In2BiSbTe6 [Pm, #6] / rev-vdW-DF2 / electronic density of states near the Fermi level (within about 0.2 eV) 0.116 states/eV per atom
Ir6HfSi4 [P-6m2, #187], neutral point defect Vac_{Si} (6-fold site), cell size N_atoms = 33 / LDA / electronic density of states near the Fermi level (within about 0.4 eV) 0.395 states/eV per atom
Mo2W5Nb [C2/m, #12], neutral point defect Nb_{W} (next to 2 Nb and 6 W), cell size N_atoms = 24 / LDA / electronic density of states near the Fermi level (within about 0.4 eV) 0.479 states/eV per atom
GaZnAg [I4mm, #107], (100) slab, t_film = 12.1 Å / HISS (remark: doubtful: it includes the strain energy of another functional's geometry) / surface energy 0.76 J/m²